First-principles data

## substitutional F at the O site in amorphous InGaZnO₄, O site originally coordinated by two Ga at 1.85 and 1.86 Å and one Zn at 2.11 Å
HISS results
remark: a learned potential made the glass; not checked against measurements; one site in one model; includes a lasting rearrangement of the glass
transition level below conduction band (+1/-1): 0.31 eV